1. interstitial C at the coincidence interface of Si-terminated CoSi2(111) with Si-terminated 3C-SiC(111), one solute atom per 1.10 nm², matched at 9:13 surface cells, rotated by 13.9°, SiC strained by 1.5% and 1.5%: r²SCAN (remark: not checked against measurements; an idealized interface, with no sites tried inside the SiC; it's nearly two separate defects in one place; on the faces it's nearly two separate defects) free-surface segregation energy from its most stable form, which pushes one Co off its site into an interstice, in bulk CoSi2 (negative if bound) (solute on the CoSi2 fracture surface) -1.29 eV